Calculations on AsGa<sub>2</sub>In<sub>2</sub>Sb<sub>3</sub> (Cm) (+1.5% biaxial strain parallel to (001), zero out-of-plane strain) with PBEsol yield a strain energy E<sub>s</sub> of 4.661 meV/atom and an average in-plane stress (σ<sub>xx</sub> + σ<sub>yy</sub>)/2 (tensile > 0) of 1.610 GPa.